Calculated properties

| Crystal | System | Method | Remark | Result |
|---|---|---|---|---|
| α-cristobalite SiO2(101) with 4.9 single silanols per nm² | O atom (in Cl3H2HfO3Si; bonded to H and Hf; accepting an H bond from O; one of 2 alike) of the adsorbed product of the step Hf-O-H* + SiCl4 → Hf-O-SiCl3* + HCl (earlier: HfCl4 binds at O-H and loses Cl as HCl, then H2O replaces the grafted group's Cl with OH, releasing HCl (three times)), coverage 0.61 per nm² | r²SCAN+rVV10 | the product may have lower forms | bond distance R(O–H) 0.96 Å; bond distance R(O–Hf) 2.01 Å; H···A hydrogen-bond length (accepted from O) 1.86 Å; height above the topmost non-hydrogen atom of the adsorbate-free surface 1.5 Å |
| (0001)-oriented 4H-SiC with all top-layer Si atoms capped 1:1 by H | O atom (in OH; bonded to H, and to Si of the surface; donating an H bond to N) of reacted N2O (split into N2 (with no bond to the surface) and OH (with H from the slab, on Si)), adsorption density 1.02 nm⁻² | r²SCAN+rVV10 | other products may be lower | bond distance R(O–H) 0.96 Å; d(O–Si_surf) 1.64 Å; r(H···N) as hydrogen-bond donor 2.22 Å; height above the topmost non-hydrogen atom of the adsorbate-free surface 1.6 Å |
| Si(100)-(2×1) with every dimer capped by one OH and one H, the OH groups aligned on one side of the row | surface O atom (bonded to H and Si, and to Al of the adsorbate; 0.1 Å above the adsorbate-free surface's top heavy atom) beside reacted AlMe3 (split into C2H7AlO (with OH from the slab, on O) and CH3 (on Si)), adsorption density 0.85 nm⁻² | r²SCAN+rVV10 | other products may be lower | bond distance R(O–H) 0.96 Å; bond distance R(O–Si) 1.75 Å; d(O–Al_ads) 1.93 Å |
| hydroxylated monoclinic ZrO2(-111), with 4.5 bridging OH per nm² | surface O atom (bonded to H and Zr, and to Hf of the adsorbate; 1.0 Å above the adsorbate-free surface's top heavy atom) beside reacted HfCp(NMe2)3 (turned into C11H24HfN3 (with H from the slab, on O)), coverage 0.75 per nm² | r²SCAN+rVV10 | other products may be lower | bond distance R(O–H) 0.97 Å; bond distance R(O–Zr) 2.26 Å; d(O–Hf_ads) 2.10 Å |
| OH-terminated β-Ga₂O₃(010) with 5.8 terminal and 5.8 bridging hydroxyls per nm² | surface O atom (bonded to H and 2 Ga, and to Hf of the adsorbate; donating an H bond to O; 1.8 Å below the adsorbate-free surface's top heavy atom) beside the adsorbed product of the step O-H* + Hf(NMe2)4 → O-Hf(NMe2)3* + HNMe2, adsorption density 0.73 nm⁻² | r²SCAN+rVV10 | the product may have lower forms | bond distance R(O–H) 0.99 Å; shortest O–Ga bond 1.91 Å; O-Ga bond length (max) 1.96 Å; d(O–Hf_ads) 2.62 Å; r(H···O) as hydrogen-bond donor 1.69 Å |
| amorphous InGaZnO₄ with a surface OH density of 6.9 nm⁻² | surface O atom (bonded to H and Ga, and to Al of the adsorbate; donating an H bond to O; 0.2 Å below the adsorbate-free surface's top heavy atom) beside intact adsorbed AlEt3, adsorption density 0.86 nm⁻² | r²SCAN+rVV10 | one small patch, and a learned potential made the glass; the surface is metastable, as it has a lower form; at best metastable, as a reacted form is lower | bond distance R(O–H) 0.99 Å; bond distance R(O–Ga) 1.83 Å; d(O–Al_ads) 1.90 Å; r(H···O) as hydrogen-bond donor 1.74 Å |
| bare (110) face of InP | O atom (bonded to H and C, and to In of the surface) of intact adsorbed EtOH, adsorption density 0.68 nm⁻² | r²SCAN+rVV10 | - | bond distance R(O–H) 0.98 Å; bond distance R(O–C) 1.45 Å; d(O–In_surf) 2.31 Å; height above the topmost non-hydrogen atom of the adsorbate-free surface 1.1 Å |
| amorphous Al2O3 with 7.2 OH per nm² | surface O atom (bonded to 2 H and Al; 0.1 Å below the adsorbate-free surface's top heavy atom) beside reacted HCl (split into Cl (on Al) and H (on O)), coverage 0.90 per nm² | r²SCAN+rVV10 | one small patch, and a learned potential made the glass; the surface is metastable, as it has a lower form; other products may be lower | bond distance R(O–H) 0.97 Å; bond distance R(O–Al) 2.00 Å |
| amorphous HfO₂ with a surface OH density of 6.7 nm⁻² | surface O atom (bonded to H and Hf, and to Zr of the adsorbate; donating an H bond to O; level with the adsorbate-free surface's top heavy atom) beside intact adsorbed ZrCp(NMe2)3, adsorption density 0.84 nm⁻² | r²SCAN+rVV10 | one small patch, and a learned potential made the glass; a bond of the surface opens | bond distance R(O–H) 1.00 Å; bond distance R(O–Hf) 2.07 Å; d(O–Zr_ads) 2.14 Å; r(H···O) as hydrogen-bond donor 1.56 Å |
| anatase TiO₂(001) hydroxylated to 4.7 terminal OH groups/nm² | O atom (bonded to H and C, and to Ti of the surface) of intact adsorbed iPrOH, adsorption density 0.78 nm⁻² | r²SCAN+rVV10 | the real surface's full reconstruction is left out | bond distance R(O–H) 0.96 Å; bond distance R(O–C) 1.47 Å; d(O–Ti_surf) 2.16 Å; height above the topmost non-hydrogen atom of the adsorbate-free surface 0.5 Å |
| Ru(0001), with a quarter layer of O in hcp hollows (2×2) | O atom (in OH; bonded to H, and to 2 Ru of the surface) of the adsorbed product of the step H2O → OH* + H* (H2O dissociates at a bond to H), coverage 0.99 per nm² | r²SCAN+rVV10 | the product may have lower forms | bond distance R(O–H) 0.97 Å; closest O–Ru contact distance to the surface 2.08 Å; longest O–Ru(surf) bond length 2.15 Å; height above the topmost non-hydrogen atom of the adsorbate-free surface 0.5 Å |
| (111)-oriented CoSi₂ with a bare surface ending in the atomic planes Si, Co, Si | O atom (bonded to 2 H, and to Si of the surface) of intact adsorbed H2O, adsorption density 0.91 nm⁻² | r²SCAN+rVV10 | - | bond distance R(O–H) 0.98 Å; d(O–Si_surf) 1.99 Å; height above the topmost non-hydrogen atom of the adsorbate-free surface 1.9 Å |
| hydroxylated (0001) surface of hexagonal La₂O₃ with 10.0 OH groups per nm² | surface O atom (bonded to H and 3 La; 0.3 Å below the surface's top heavy atom; one of 10 alike) | r²SCAN+rVV10 | one of several forms of this termination; the surface is metastable, as it has a lower form | bond distance R(O–H) 0.96 Å; shortest O–La bond 2.46 Å; O-La bond length (max) 2.78 Å |
| pristine Ir(111) | O atom (bonded to H and C, and to Ir of the surface) of intact adsorbed CF3COOH, adsorption density 0.98 nm⁻² | r²SCAN+rVV10 | - | bond distance R(O–H) 0.97 Å; bond distance R(O–C) 1.51 Å; d(O–Ir_surf) 2.18 Å; height above the topmost non-hydrogen atom of the adsorbate-free surface 2.1 Å |
| bare MgO(100) | O atom (bonded to H and C, and to Mg of the surface) of intact adsorbed HCOOH, coverage 0.71 per nm² | r²SCAN+rVV10 | at best metastable, as a reacted form is lower | bond distance R(O–H) 0.97 Å; bond distance R(O–C) 1.50 Å; d(O–Mg_surf) 2.08 Å; height above the topmost non-hydrogen atom of the adsorbate-free surface 2.0 Å |
| bare TiN(100) | O atom (bonded to H and C, and to Ti of the surface) of intact adsorbed MeOH, coverage 0.86 per nm² | r²SCAN+rVV10 | - | bond distance R(O–H) 0.97 Å; bond distance R(O–C) 1.43 Å; d(O–Ti_surf) 2.25 Å; height above the topmost non-hydrogen atom of the adsorbate-free surface 2.2 Å |